Computed values

H2 on acac-precovered Ru(0001) (1.9 acac/nm²), 1.59 nm² cell, acac: acetylacetonate by rev-vdW-DF2 (remark: this method missed its lab check on clean surfaces; an adsorbed state may be short-lived; it may split as it lands; the clean surface's cell may differ in width) → weakening of adsorption relative to the clean surface (positive if weaker) 0.08 eV